First-principles data

r2SCAN gives Ac2Au3Al4Ge [P-4m2] an optical dielectric constant (real part, 633 nm) of 0.04 and an ε2 at 633 nm of 15.
r2SCAN gives Zr4Ni2Al5 [P2/m] an optical dielectric constant (real part, 633 nm) of 1.9 and an ε2 at 633 nm of 24.
r2SCAN gives CaRh2Si [P63/mmc] an optical dielectric constant (real part, 633 nm) of -4.8 and an ε2 at 633 nm of 18.
r2SCAN+rVV10 predicts that YAgCuTe3 [P21/m] has an optical dielectric constant (real part, 633 nm) of 8.4 and an ε2 at 633 nm of 6.0.
r2SCAN predicts that Mg3Ni4In2 [P-3m1] has an optical dielectric constant (real part, 633 nm) of -1.8 and an ε2 at 633 nm of 9.8.
r2SCAN+rVV10 predicts that Bi2Sn3Te6 [R3m] has an optical dielectric constant (real part, 633 nm) of 7.1 and an ε2 at 633 nm of 33.
r2SCAN gives LaPd4P2 [P42/mnm] an optical dielectric constant (real part, 633 nm) of -0.60 and an ε2 at 633 nm of 14.
r2SCAN gives Ca2Pd5Zn5 [Pmmm] an optical dielectric constant (real part, 633 nm) of -11 and an ε2 at 633 nm of 13.
r2SCAN gives NbW3 [Fm-3m] an optical dielectric constant (real part, 633 nm) of -4.6 and an ε2 at 633 nm of 23.
r2SCAN predicts that Sc4AuAsTe2 [P2/m] has an optical dielectric constant (real part, 633 nm) of 6.4 and an ε2 at 633 nm of 8.1.
r2SCAN+rVV10 gives Y5Bi4S [I4/m] an optical dielectric constant (real part, 633 nm) of 11 and an ε2 at 633 nm of 11.
r2SCAN predicts that NaRe2O2F6 [C2/m] has an optical dielectric constant (real part, 633 nm) of -2.2 and an ε2 at 633 nm of 0.28.
r2SCAN predicts that CaAg2GaAl [Imm2] has an optical dielectric constant (real part, 633 nm) of -8.2 and an ε2 at 633 nm of 16.
r2SCAN predicts that Y5Ga2Sn2 [Cmce] has an optical dielectric constant (real part, 633 nm) of -1.7 and an ε2 at 633 nm of 12.
r2SCAN gives MgZn2Ga [Cmcm] an optical dielectric constant (real part, 633 nm) of -8.2 and an ε2 at 633 nm of 50.
r2SCAN predicts that La2MgNi2 [Immm] has an optical dielectric constant (real part, 633 nm) of -3.4 and an ε2 at 633 nm of 20.
r2SCAN predicts that D019 Co3Pt [P63/mmc] has an optical dielectric constant (real part, 633 nm) of -14 and an ε2 at 633 nm of 41.
r2SCAN gives LaRh5SbP2 [P4/mmm] an optical dielectric constant (real part, 633 nm) of 4.2 and an ε2 at 633 nm of 18.
r2SCAN predicts that HfZr2Cu4Si4 [Immm] has an optical dielectric constant (real part, 633 nm) of 12 and an ε2 at 633 nm of 20.
r2SCAN gives SrPdPtGa5 [Imm2] an optical dielectric constant (real part, 633 nm) of -12 and an ε2 at 633 nm of 22.
r2SCAN predicts that MnNi2CuN [P4/mmm] has an optical dielectric constant (real part, 633 nm) of 0.19 and an ε2 at 633 nm of 21.
r2SCAN predicts that BaAg7Zn5 [Imm2] has an optical dielectric constant (real part, 633 nm) of -18 and an ε2 at 633 nm of 13.
r2SCAN predicts that LaYRh2 [Amm2] has an optical dielectric constant (real part, 633 nm) of -0.26 and an ε2 at 633 nm of 28.
r2SCAN predicts that Mg2Zn3Ga2 [C2/m] has an optical dielectric constant (real part, 633 nm) of -13 and an ε2 at 633 nm of 27.